Calculated properties

We ran rev-vdW-DF2 on the reaction MoI4(g) + 2 H2(g) → Mo(s) + 4 HI(g) (remark: this method missed its lab check, putting depositions too far uphill) and found that its reaction energy (electronic) is 0.94 eV, its reaction Gibbs energy at 200 °C with all gaseous species at partial pressures of 1 bar is 0.20 eV, its reaction Gibbs energy at 300 °C with all gaseous species at partial pressures of 1 bar is 0.07 eV and its reaction Gibbs energy at 400 °C with all gaseous species at partial pressures of 1 bar is -0.06 eV.

We ran r2SCAN+rVV10//rev-vdW-DF2 on the reaction Ir(MeCp)(cod)(g) + 9/2 CH3CH2OH(g) → Ir(s) + 9/2 CH3CHO(g) + 7 C2H4(g) (cod: 1,5-cyclooctadiene) (remark: this method missed its lab check, putting depositions too far uphill) and found that its reaction energy (electronic) is 6.35 eV, its reaction Gibbs energy at 200 °C with all gaseous species at partial pressures of 1 bar is 0.38 eV, its reaction Gibbs energy at 300 °C with all gaseous species at partial pressures of 1 bar is -0.70 eV and its reaction Gibbs energy at 400 °C with all gaseous species at partial pressures of 1 bar is -1.77 eV.

When the reaction 3 [Al(N(CH3)2)3]2(g) + 4 Ti(CH3)Cl3(g) → TiAl2(s) + 4 Al(N(CH3)2)2(CH3)(g) + 3 TiCl4(g) + 10 CH3NCH2(g) + 5 H2(g) is calculated with r2SCAN+rVV10//rev-vdW-DF2 (remark: this method missed its lab check, putting depositions too far uphill), the reaction energy (electronic) is 20.84 eV, the reaction Gibbs energy at 200 °C with all gaseous species at partial pressures of 1 bar is 7.32 eV, the reaction Gibbs energy at 300 °C with all gaseous species at partial pressures of 1 bar is 4.90 eV and the reaction Gibbs energy at 400 °C with all gaseous species at partial pressures of 1 bar is 2.48 eV.

We ran rev-vdW-DF2 on the reaction 2 PtCl2(CO)2(g) + 2 SiH2I2(g) → Pt2Si(s) + SiCl4(g) + 4 CO(g) + 2 H2(g) + 2 I2(g) (remark: this method missed its lab check, putting depositions too far uphill) and found that its reaction energy (electronic) is -0.42 eV, its reaction Gibbs energy at 200 °C with all gaseous species at partial pressures of 1 bar is -3.48 eV, its reaction Gibbs energy at 300 °C with all gaseous species at partial pressures of 1 bar is -4.06 eV and its reaction Gibbs energy at 400 °C with all gaseous species at partial pressures of 1 bar is -4.63 eV.

We ran r2SCAN+rVV10//rev-vdW-DF2 on the reaction Ru(tmm)(CO)3(g) + 11 H2O(g) → Ru(s) + 7 CO2(g) + 14 H2(g) (tmm: trimethylenemethane) (remark: this method missed its lab check, putting depositions too far uphill) and found that its reaction energy (electronic) is 4.73 eV, its reaction Gibbs energy at 200 °C with all gaseous species at partial pressures of 1 bar is -2.12 eV, its reaction Gibbs energy at 300 °C with all gaseous species at partial pressures of 1 bar is -3.04 eV and its reaction Gibbs energy at 400 °C with all gaseous species at partial pressures of 1 bar is -4.00 eV.

We ran r2SCAN+rVV10//rev-vdW-DF2 on the reaction NbH3Cp2(g) + 2 SiHCl3(g) + 11/6 H2(g) → NbSi2(s) + CpH(g) + 5/3 CH3CCH(g) + 6 HCl(g) (remark: this method missed its lab check, putting depositions too far uphill) and found that its reaction energy (electronic) is 6.60 eV, its reaction Gibbs energy at 200 °C with all gaseous species at partial pressures of 1 bar is 3.69 eV, its reaction Gibbs energy at 300 °C with all gaseous species at partial pressures of 1 bar is 3.07 eV and its reaction Gibbs energy at 400 °C with all gaseous species at partial pressures of 1 bar is 2.47 eV.

We ran rev-vdW-DF2 on the net deposition reaction Ni(PF$_{3}$)$_{4}$ (g) + 6 SiH$_{2}$I$_{2}$ (g) -> NiSi$_{2}$ (s) + 4 SiHI$_{3}$ (g) + 4 PF$_{3}$ (g) + 4 H$_{2}$ (g) (remark: this method missed its lab check, putting depositions too far uphill) and found that its reaction energy (electronic) is 0.42 eV, its reaction Gibbs energy at 200 °C with all gaseous species at partial pressures of 1 bar is -2.89 eV, its reaction Gibbs energy at 300 °C with all gaseous species at partial pressures of 1 bar is -3.50 eV and its reaction Gibbs energy at 400 °C with all gaseous species at partial pressures of 1 bar is -4.11 eV.

When the reaction Si3H8(g) → 3 Si(s) + 4 H2(g) is calculated with optB88-vdW//rev-vdW-DF2 (remark: not checked against measurements), the reaction energy (electronic) is -0.78 eV, the reaction Gibbs energy at 200 °C with all gaseous species at partial pressures of 1 bar is -2.20 eV, the reaction Gibbs energy at 300 °C with all gaseous species at partial pressures of 1 bar is -2.47 eV and the reaction Gibbs energy at 400 °C with all gaseous species at partial pressures of 1 bar is -2.74 eV.

We ran rev-vdW-DF2 on the reaction 7 Al(CH3)3(g) + TiI4(g) → Al3Ti(s) + 4 AlI(g) + 21 CH3(g) (remark: this method missed its lab check, putting depositions too far uphill) and found that its reaction energy (electronic) is 42.45 eV, its reaction Gibbs energy at 200 °C with all gaseous species at partial pressures of 1 bar is 29.65 eV, its reaction Gibbs energy at 300 °C with all gaseous species at partial pressures of 1 bar is 27.38 eV and its reaction Gibbs energy at 400 °C with all gaseous species at partial pressures of 1 bar is 25.14 eV.

We ran optB88-vdW//rev-vdW-DF2 on the reaction RhCp(CO)2(g) + 5 O2(g) → Rh(s) + 5 CO2(g) + 2 CO(g) + 5/2 H2(g) (remark: this method missed its lab check, putting depositions too far uphill) and found that its reaction energy (electronic) is -19.20 eV, its reaction Gibbs energy at 200 °C with all gaseous species at partial pressures of 1 bar is -21.52 eV, its reaction Gibbs energy at 300 °C with all gaseous species at partial pressures of 1 bar is -21.92 eV and its reaction Gibbs energy at 400 °C with all gaseous species at partial pressures of 1 bar is -22.33 eV.

We ran r2SCAN+rVV10//rev-vdW-DF2 on the reaction 60/13 Al3Ta(s) + [Al(N(CH3)2)3]2(g) → 32/13 Al4C3(s) + 6 AlN(s) + 60/13 TaC(s) + 18 H2(g) (remark: this method missed its lab check, putting depositions too far uphill) and found that its reaction energy (electronic) is -13.32 eV, its reaction Gibbs energy at 200 °C with all gaseous species at partial pressures of 1 bar is -26.38 eV, its reaction Gibbs energy at 300 °C with all gaseous species at partial pressures of 1 bar is -28.23 eV and its reaction Gibbs energy at 400 °C with all gaseous species at partial pressures of 1 bar is -30.14 eV.

When the reaction 2 Al(C2H5)3(g) + 1/2 [Cu(Me-amd)]2(g) → CuAl2(s) + CH3CHNCH3(g) + 6 C2H4(g) + HCN(g) + 7/2 H2(g) (Me-amd: N,N'-dimethylacetamidinate) is calculated with RPBE//rev-vdW-DF2 (remark: this method missed its lab check, putting depositions too far uphill), the reaction energy (electronic) is 5.16 eV, the reaction Gibbs energy at 200 °C with all gaseous species at partial pressures of 1 bar is -1.69 eV, the reaction Gibbs energy at 300 °C with all gaseous species at partial pressures of 1 bar is -2.89 eV and the reaction Gibbs energy at 400 °C with all gaseous species at partial pressures of 1 bar is -4.08 eV.

When the reaction Ti(CH3CH(CH3)O)4(g) + 5/2 [AlH(CH3)2]2(g) → TiAl(s) + 4 Al(CH3CH(CH3)O)(CH3)2(g) + 3/2 H2(g) + 2 CH4(g) is calculated with r2SCAN+rVV10//rev-vdW-DF2 (remark: this method missed its lab check, putting depositions too far uphill), the reaction energy (electronic) is 0.49 eV, the reaction Gibbs energy at 200 °C with all gaseous species at partial pressures of 1 bar is -2.21 eV, the reaction Gibbs energy at 300 °C with all gaseous species at partial pressures of 1 bar is -2.77 eV and the reaction Gibbs energy at 400 °C with all gaseous species at partial pressures of 1 bar is -3.32 eV.

We ran rev-vdW-DF2 on the reaction 3 Ir(C2H4)2Cp(g) + 10 SiH2I2(g) → Ir3Si5(s) + 3 CpH(g) + 5 SiI4(g) + 6 C2H4(g) + 17/2 H2(g) (remark: this method missed its lab check, putting depositions too far uphill) and found that its reaction energy (electronic) is -6.03 eV, its reaction Gibbs energy at 200 °C with all gaseous species at partial pressures of 1 bar is -11.48 eV, its reaction Gibbs energy at 300 °C with all gaseous species at partial pressures of 1 bar is -12.53 eV and its reaction Gibbs energy at 400 °C with all gaseous species at partial pressures of 1 bar is -13.58 eV.

When the reaction Ni(EtCp)2(g) + Al(CH3)3(g) → NiAl(s) + 2 cyclo[C(CHCH3)CHCHCHCH](g) + 3/8 CH3CCH(g) + H2(g) + 15/8 CH4(g) is calculated with rev-vdW-DF2 (remark: this method missed its lab check, putting depositions too far uphill), the reaction energy (electronic) is -0.08 eV, the reaction Gibbs energy at 200 °C with all gaseous species at partial pressures of 1 bar is -2.23 eV, the reaction Gibbs energy at 300 °C with all gaseous species at partial pressures of 1 bar is -2.61 eV and the reaction Gibbs energy at 400 °C with all gaseous species at partial pressures of 1 bar is -3.00 eV.

When the reaction Rh(MeCp)(chd)(g) → Rh(s) + 33/4 C(s) + 15/4 CH4(g) (chd: 1,3-cyclohexadiene) is calculated with optB88-vdW//rev-vdW-DF2 (remark: this method missed its lab check, putting depositions too far uphill), the reaction energy (electronic) is -5.15 eV, the reaction Gibbs energy at 200 °C with all gaseous species at partial pressures of 1 bar is -6.90 eV, the reaction Gibbs energy at 300 °C with all gaseous species at partial pressures of 1 bar is -7.22 eV and the reaction Gibbs energy at 400 °C with all gaseous species at partial pressures of 1 bar is -7.53 eV.

We ran rev-vdW-DF2 on the reaction 2 Ni(EtCp)2(g) + 4 SiHCl3(g) → Ni2Si(s) + 4 EtCpH(g) + 3 SiCl4(g) (EtCpH: 1-ethylcyclopentadiene) (remark: this method missed its lab check, putting depositions too far uphill) and found that its reaction energy (electronic) is -3.44 eV, its reaction Gibbs energy at 200 °C with all gaseous species at partial pressures of 1 bar is -3.71 eV, its reaction Gibbs energy at 300 °C with all gaseous species at partial pressures of 1 bar is -3.80 eV and its reaction Gibbs energy at 400 °C with all gaseous species at partial pressures of 1 bar is -3.89 eV.

When the reaction Ru(chd)(CO)3(g) + 8 Al(CH3)3(g) → RuAl6(s) + 2 AlH(CH3)2(g) + C6H6(g) + 3 CO(g) + 20 CH3(g) (chd: 1,3-cyclohexadiene) is calculated with RPBE//rev-vdW-DF2 (remark: this method missed its lab check, putting depositions too far uphill), the reaction energy (electronic) is 34.17 eV, the reaction Gibbs energy at 200 °C with all gaseous species at partial pressures of 1 bar is 21.17 eV, the reaction Gibbs energy at 300 °C with all gaseous species at partial pressures of 1 bar is 18.89 eV and the reaction Gibbs energy at 400 °C with all gaseous species at partial pressures of 1 bar is 16.64 eV.

When the reaction Ir(EtCp)(cod)(g) + AlH(CH3)2(g) → IrAl(s) + 17/7 cyclo[C(CCH2)CHCHCHCH](g) + 47/7 H2(g) (cod: 1,5-cyclooctadiene) is calculated with rev-vdW-DF2 (remark: this method missed its lab check, putting depositions too far uphill), the reaction energy (electronic) is 5.69 eV, the reaction Gibbs energy at 200 °C with all gaseous species at partial pressures of 1 bar is -0.23 eV, the reaction Gibbs energy at 300 °C with all gaseous species at partial pressures of 1 bar is -1.18 eV and the reaction Gibbs energy at 400 °C with all gaseous species at partial pressures of 1 bar is -2.15 eV.

We ran r2SCAN+rVV10//rev-vdW-DF2 on the reaction Pt(CH3)2(cod)(g) + SiH3N(CH3)2(g) → PtSi(s) + CH3NCH2(g) + 5 C2H2(g) + 6 H2(g) (cod: 1,5-cyclooctadiene) (remark: this method missed its lab check, putting depositions too far uphill) and found that its reaction energy (electronic) is 13.60 eV, its reaction Gibbs energy at 200 °C with all gaseous species at partial pressures of 1 bar is 5.20 eV, its reaction Gibbs energy at 300 °C with all gaseous species at partial pressures of 1 bar is 3.77 eV and its reaction Gibbs energy at 400 °C with all gaseous species at partial pressures of 1 bar is 2.31 eV.

When the reaction Ni(CH2CHCH2)2(g) + SiH3CH3(g) → NiSi(s) + 7/2 C2H2(g) + 9/2 H2(g) is calculated with RPBE//rev-vdW-DF2 (remark: this method missed its lab check, putting depositions too far uphill), the reaction energy (electronic) is 6.86 eV, the reaction Gibbs energy at 200 °C with all gaseous species at partial pressures of 1 bar is 2.21 eV, the reaction Gibbs energy at 300 °C with all gaseous species at partial pressures of 1 bar is 1.42 eV and the reaction Gibbs energy at 400 °C with all gaseous species at partial pressures of 1 bar is 0.61 eV.

We ran r2SCAN+rVV10//rev-vdW-DF2 on the reaction Ta(CH3)3Cl2(g) + 25/2 SiH2Cl2(g) → TaSi2(s) + 15/2 SiHCl3(g) + 3 SiH3CH3(g) + 2 H2(g) + 9/2 HCl(g) (remark: this method missed its lab check, putting depositions too far uphill) and found that its reaction energy (electronic) is -0.04 eV, its reaction Gibbs energy at 200 °C with all gaseous species at partial pressures of 1 bar is -1.54 eV, its reaction Gibbs energy at 300 °C with all gaseous species at partial pressures of 1 bar is -1.83 eV and its reaction Gibbs energy at 400 °C with all gaseous species at partial pressures of 1 bar is -2.12 eV.

When the reaction TiCpCl3(g) + 21/2 SiH2Cl2(g) → TiSi2(s) + CpH(g) + 7 SiHCl3(g) + 3/2 SiCl2(g) + 13/2 H2(g) is calculated with optB88-vdW//rev-vdW-DF2 (remark: this method missed its lab check, putting depositions too far uphill), the reaction energy (electronic) is 2.81 eV, the reaction Gibbs energy at 200 °C with all gaseous species at partial pressures of 1 bar is 0.38 eV, the reaction Gibbs energy at 300 °C with all gaseous species at partial pressures of 1 bar is -0.06 eV and the reaction Gibbs energy at 400 °C with all gaseous species at partial pressures of 1 bar is -0.50 eV.

When the reaction 13/15 Al3Ta(s) + TaCl5(g) → 5/3 AlCl3(s) + 14/15 Ta2Al(s) is calculated with RPBE//rev-vdW-DF2 (remark: this method missed its lab check, putting depositions too far uphill), the reaction energy (electronic) is -0.86 eV, the reaction Gibbs energy at 200 °C with all gaseous species at partial pressures of 1 bar is 0.26 eV, the reaction Gibbs energy at 300 °C with all gaseous species at partial pressures of 1 bar is 0.47 eV and the reaction Gibbs energy at 400 °C with all gaseous species at partial pressures of 1 bar is 0.69 eV.

We ran RPBE//rev-vdW-DF2 on the reaction TiBr4(g) + 9/2 SiH2Cl2(g) → TiSi(s) + 3 SiHCl3(g) + 1/2 SiBr2(g) + 3/2 H2(g) + 3 HBr(g) (remark: this method missed its lab check, putting depositions too far uphill) and found that its reaction energy (electronic) is 3.19 eV, its reaction Gibbs energy at 200 °C with all gaseous species at partial pressures of 1 bar is 1.77 eV, its reaction Gibbs energy at 300 °C with all gaseous species at partial pressures of 1 bar is 1.51 eV and its reaction Gibbs energy at 400 °C with all gaseous species at partial pressures of 1 bar is 1.25 eV.

When the reaction MoCl5(g) + 9 SiH3Cl(g) → MoSi2(s) + 7 SiCl2(g) + 27/2 H2(g) is calculated with rev-vdW-DF2 (remark: this method missed its lab check, putting depositions too far uphill), the reaction energy (electronic) is 4.27 eV, the reaction Gibbs energy at 200 °C with all gaseous species at partial pressures of 1 bar is -2.58 eV, the reaction Gibbs energy at 300 °C with all gaseous species at partial pressures of 1 bar is -3.84 eV and the reaction Gibbs energy at 400 °C with all gaseous species at partial pressures of 1 bar is -5.12 eV.

When the reaction CoCp(CO)2(g) + 4 SiH3Cl(g) → CoSi2(s) + 2 SiCl2(g) + 5/2 C2H2(g) + 2 CO(g) + 6 H2(g) is calculated with rev-vdW-DF2 (remark: this method missed its lab check, putting depositions too far uphill), the reaction energy (electronic) is 7.84 eV, the reaction Gibbs energy at 200 °C with all gaseous species at partial pressures of 1 bar is 2.45 eV, the reaction Gibbs energy at 300 °C with all gaseous species at partial pressures of 1 bar is 1.46 eV and the reaction Gibbs energy at 400 °C with all gaseous species at partial pressures of 1 bar is 0.46 eV.

When the reaction 3 Mo(N(CH3)2)4(g) + SiH3CH3(g) → Mo3Si(s) + 12 CH3NCH2(g) + 7 H2(g) + CH4(g) is calculated with RPBE//rev-vdW-DF2 (remark: this method missed its lab check, putting depositions too far uphill), the reaction energy (electronic) is 5.46 eV, the reaction Gibbs energy at 200 °C with all gaseous species at partial pressures of 1 bar is -7.49 eV, the reaction Gibbs energy at 300 °C with all gaseous species at partial pressures of 1 bar is -9.77 eV and the reaction Gibbs energy at 400 °C with all gaseous species at partial pressures of 1 bar is -12.06 eV.

When the reaction 2 Al(C2H5)3(g) + 1/2 [RhCl3]2(g) → RhAl(s) + AlCl3(g) + 3 C2H4(g) + 3 C2H6(g) is calculated with r2SCAN+rVV10//rev-vdW-DF2 (remark: this method missed its lab check, putting depositions too far uphill), the reaction energy (electronic) is -6.57 eV, the reaction Gibbs energy at 200 °C with all gaseous species at partial pressures of 1 bar is -9.26 eV, the reaction Gibbs energy at 300 °C with all gaseous species at partial pressures of 1 bar is -9.78 eV and the reaction Gibbs energy at 400 °C with all gaseous species at partial pressures of 1 bar is -10.29 eV.

We ran rev-vdW-DF2 on the reaction Ir(acac)(CO)2(g) + 4 Al(CH3)3(g) → IrAl3(s) + AlH2(acac)(g) + 4 C2H2(g) + 2 CO(g) + 5 H2(g) + 4 CH4(g) (acac: acetylacetonate) (remark: this method missed its lab check, putting depositions too far uphill) and found that its reaction energy (electronic) is 7.38 eV, its reaction Gibbs energy at 200 °C with all gaseous species at partial pressures of 1 bar is 0.28 eV, its reaction Gibbs energy at 300 °C with all gaseous species at partial pressures of 1 bar is -0.92 eV and its reaction Gibbs energy at 400 °C with all gaseous species at partial pressures of 1 bar is -2.13 eV.

We ran optB88-vdW//rev-vdW-DF2 on the reaction 23 TiAl(s) + AlH3(N(CH3)3)(g) → 12 TiAl2(s) + Ti2N(s) + 6 TiH2(s) + 3 TiC(s) (remark: this method missed its lab check, putting depositions too far uphill) and found that its reaction energy (electronic) is -14.80 eV, its reaction Gibbs energy at 200 °C with all gaseous species at partial pressures of 1 bar is -13.59 eV, its reaction Gibbs energy at 300 °C with all gaseous species at partial pressures of 1 bar is -13.19 eV and its reaction Gibbs energy at 400 °C with all gaseous species at partial pressures of 1 bar is -12.82 eV.

When the reaction 7 NiSi2(s) + Ni(CO)4(g) → 8 NiSi(s) + 2 SiO2(s) + 4 SiC(s) is calculated with RPBE//rev-vdW-DF2 (remark: this method missed its lab check, putting depositions too far uphill), the reaction energy (electronic) is -11.51 eV, the reaction Gibbs energy at 200 °C with all gaseous species at partial pressures of 1 bar is -9.56 eV, the reaction Gibbs energy at 300 °C with all gaseous species at partial pressures of 1 bar is -9.16 eV and the reaction Gibbs energy at 400 °C with all gaseous species at partial pressures of 1 bar is -8.76 eV.